With r²SCAN, we obtain for S substituting for Ni at the coincidence interface of Si-terminated NiSi2(111) with O-terminated α-quartz SiO2(0001) (one solute atom per 0.88 nm², matched at 7:4 surface cells, rotated by 19.1°, SiO2 strained by 2.4% and 2.4%) (remark: not checked against measurements; an idealized interface, with no sites tried inside the SiO2; the partner has distorted; may depend strongly on the coverage; the conductor would break within itself first; the bare oxygen-rich face may have a lower form) a surface segregation energy of a substitutional solute from bulk NiSi2 onto the NiSi2 fracture surface (< 0 when bound) of -5.53 eV.